First-principles data

* Bi$_2$Te$_2$SeS in P$\bar{1}$: DFT (r2SCAN) Debye temperature from elastic constants 129.7 K
* SrFe2S4 in I4/m: DFT (PBEsol) Debye temperature from elastic constants 272.4 K
* Nb$_3$HfN$_4$ in Pmmm: DFT (PBEsol) Debye temperature from elastic constants 588.8 K
* NbGe$_2$ in I4/mmm: DFT (PBEsol) Debye temperature from elastic constants 506.7 K
* Ga$_2$CaSiP$_4$ in I$\bar{4}$2m: DFT (PBEsol) Debye temperature from elastic constants 292.5 K
* RhCsTe$_2$ in R$\bar{3}$m: DFT (PBEsol) Debye temperature from elastic constants 202.4 K
* CuY$_2$La in P4/mmm: DFT (PBEsol) Debye temperature from elastic constants 224.7 K
* Ca3SbIBr2 in P4/mmm: hybrid DFT (HSE06) Debye temperature from elastic constants 235.3 K
* KRbCs$_2$S$_2$ in P$\bar{4}$m2: DFT (PBEsol) Debye temperature from elastic constants 135.3 K
* ScCsS$_2$ in R$\bar{3}$m: DFT (LDA) Debye temperature from elastic constants 332.7 K
* Li$_2$RbCsTe$_2$ in P4mm: hybrid DFT (HSE06) Debye temperature from elastic constants 160.8 K
* Li4SrSb2 in R-3m: DFT (PBEsol) Debye temperature from elastic constants 309.7 K
* Al$_2$In$_4$NP$_5$ in Pm: DFT (PBEsol) Debye temperature from elastic constants 346.5 K
* Ni$_2$YGe in R$\bar{3}$m: DFT (PBEsol) Debye temperature from elastic constants 330.9 K
* InK$_2$CsCl$_6$ in R$\bar{3}$: PET-OMAD-S (machine-learned potential) Debye temperature from elastic constants 148.8 K
* ferroselite (FeSe$_2$), under an applied pressure of 8 GPa: DFT (PBEsol) Debye temperature from elastic constants 511.3 K; vs experimental value: FeSe2 (Pnnm) at ambient pressure: Debye temperature 366 K (calorimetric, near 0 K, from T^3 law)
* Y$_2$SeH$_4$ in R$\bar{3}$m: HSEsol Debye temperature from elastic constants 516.9 K
* La2P in Pnnm: hybrid DFT (HSE06) Debye temperature from elastic constants 200.7 K
* Sn$_2$Pb$_3$MgTe$_6$ in P3m1: DFT (PBEsol) Debye temperature from elastic constants 198.2 K
* KCsBrI in R3m: PBEsol+D3 Debye temperature from elastic constants 135.3 K
* SrNa$_4$P$_2$ in R$\bar{3}$m: DFT (PBEsol) Debye temperature from elastic constants 318.8 K
* NbZr$_5$C$_2$N$_4$ in Amm2: DFT (PBEsol) Debye temperature from elastic constants 484.4 K
* MgCd2STe2 in P3m1: N12 Debye temperature from elastic constants 192.1 K
* InPt$_2$Mg in P4/mmm: hybrid DFT (HSE06) Debye temperature from elastic constants 289.9 K